{"formula": "Rb4AsBr3", "sg": "P21", "xc": "diffusion Monte Carlo on cohesion (with LDA's fixed nodes, against r2SCAN+rVV10)", "ΔE_coh (DMC − DFT) [eV/atom]": -0.03}